DFT results

[DFT (r2SCAN)] CeMgN6Zr3(130) surface [Cmc21]: surface energy = 1.3 J/m2